With GGA-PBE, we obtain for fluorite HfO2 a density of 10.65 g/cm3. Measurements on it find a density of 10.3 g/cm³ (fluorite, high-temperature phase). With GGA-PBE, we obtain for ordered Cd0.5Zn0.5Se (No. 31) a density of 5.238 g/cm3, an average nearest-neighbor distance of 2.533 Å, a lattice constant a of 4.201 Å, a cell parameter along the b axis of 7.369 Å, a c of 6.877 Å and an average distance from the Se site to its 4 nearest neighbors of 2.590 Å. With GGA-PBEsol, we obtain for In2B2PBi3 (No. 25) a density of 7.341 g/cm3, an average nearest-neighbor distance of 2.335 Å, a lattice constant a of 3.716 Å, a cell parameter along the b axis of 6.918 Å, a c of 8.001 Å and a mean distance between the B site and its first-shell neighbors of 1.874 Å. Calculations on PdNiSi2 (P4mm) with LDA yield a density of 7.352 g/cm3, an average nearest-neighbor distance of 2.343 Å, a lattice constant a of 3.207 Å, a c of 4.860 Å and an average distance from the Pd site to its 6 nearest neighbors of 2.454 Å.